Simulation summary

SrCu2O3 (Pmmn), -3% uniaxial strain along [001]; PBEsol+DMFT; largest persistent d-electron local moment in the paramagnet: 0.794 μ_B; largest instantaneous d-shell magnetic moment: 0.920 μ_B
VWS3Se (R3m); PBEsol+DMFT; largest persistent d-electron local moment in the paramagnet: 0.500 μ_B; largest instantaneous d-shell magnetic moment: 1.841 μ_B; m*/m_band: 1.470